| compound | symmetry | case | functional | ground-state partial charge on germanium from Bader analysis [e] | Ge Bader charge variation ΔQ with respect to the perfect lattice [e] |
|---|---|---|---|---|---|
| diamond-cubic Ge | Fd-3m | S on Ge's site next to interstitial O, at the measured lattice, charge +2, atom: Ge with 1 O at 1.76 Å, 2 Ge at 2.44 Å and 1 S at 2.45 Å, 1.8 Å from the defect | r²SCAN | 0.82 | 0.82 |